Calculated properties

Q: What does r2SCAN+rVV10 give for the band of the bend of CH bonded to two C and Hf (the 4th highest in wavenumber of 4 such; 4 modes per cell) at the reacting site after the step O-H* + Hf(MeCp)2Me(OMe) → O-Hf(MeCp)2Me* + MeOH on α-cristobalite SiO2(101) with 4.9 single silanols per nm² (1.6 nm² cell) (remark: such values missed their lab check in r2SCAN+rVV10; the product may have lower forms)?
A: The harmonic vibrational frequency (intensity-weighted average) is 811 cm⁻¹ and the harmonic frequency of the deuterated isotopologue (D replacing H) is 628 cm⁻¹.